{"formula": "MoS2, doped with 10^19.3 cm⁻³ Nb, grown at 700 °C with anion share 0.3", "xc": "HSE06 defect energies with mass action", "remark": "an upper limit", "common logarithm of the compensating charge per cubic centimetre": 12}
{"formula": "Sr-doped Cu2O (10^16 cm⁻³) grown at 800 °C with an anion share of 0.25", "xc": "Our DFT code (r²SCAN)", "common logarithm of the compensating charge per cubic centimetre": 15.54}
{"formula": "Na-doped SnO (10^18.8 cm⁻³) grown at 300 °C with an anion share of 1", "xc": "Our DFT code (r²SCAN)", "remark": "an upper limit", "common logarithm of the compensating charge per cubic centimetre": 12}
{"formula": "Nb-doped WSe2 (10^20.7 cm⁻³) grown at 1100 °C with an anion share of 0.92", "xc": "VASP (PBEsol with hybrid band edges)", "remark": "an upper limit", "common logarithm of the compensating charge per cubic centimetre": 12}